[PBEsol] (112̄0) Ga₃ZnCo₄ surface (R3̄m), thickness t = 8.0 Å: γ_surf = 2.02 J m-2